Simulation summary

When the etch step (*O)SiF3 + HCl(g) → *OH + SiClF3(g) (HCl breaking the last Si-O back bond; once the site has reacted with 2 HF) on α-quartz SiO2(10-10) at 7.6 vicinal silanol groups/nm² (computational cell spanning 1.31 nm² in the surface plane) is calculated with rev-vdW-DF2//r2SCAN+rVV10 (remark: r2SCAN+rVV10 missed its lab check on barriers; a higher saddle may lie on the way), the ΔE‡ relative to the adsorbed reactants is 1.37 eV, the saddle-point energy relative to the separated-reactant asymptote is 0.98 eV and the reverse barrier height measured from the adsorbed product state is 1.00 eV.